Calculated properties

optB88-vdW//rev-vdW-DF2 run on surface decomposition of Ru(C2H5)* to Ru* + C2H5* over Ru(0001) (remark: the same calculation in rev-vdW-DF2 missed its lab check) finished: forward barrier Ea,fwd, referenced to the adsorbed reactant = 0.54 eV